We ran HSEsol on MnCu$_{2}$SnTe$_{3}$Se (space group Cm, #8) and found that its atomic volume is 27.3 A^3/atom.